DFT results

According to GGA-PBE, Zr<sub>3</sub>Bi (space group I-4) has a K<sub>0</sub> of 95 GPa.
At the r²SCAN level, Cr<sub>3</sub>O<sub>4</sub> (chromium(II,III) oxide) (space group I4<sub>1</sub>/amd) shows a K<sub>0</sub> of 173 GPa.